Simulation summary

Task: estimate the AM05 result for Cd2Zn3S2Se3 (space group R3m) (-2% biaxial strain in the (11-20) plane).
Answer: calculated smallest direct gap 0.746 eV

Q: What does M08-HX give for δ-Ga$_2$O$_3$ (under an applied pressure of 6 GPa)?
A: The calculated smallest direct gap is 8.313 eV.
Experiment gives Ga2O3 (β, C2/m) at ambient pressure a smallest direct gap of 4.9 eV (ARPES).

Q: What does GLLB-SC give for rhombohedral LiNbO$_3$ (space group #161) (under biaxial strain of +1% in the (0001) plane)?
A: The calculated smallest direct gap is 6.134 eV.
Experimentally, unstrained LiNbO3 (R3c) has a smallest direct gap of 4.0 eV (single crystal, 298 K, direct transition).

Q: What does PBEsol give for Li4Se3S (space group P3m1)?
A: The calculated smallest direct gap is 0.293 eV.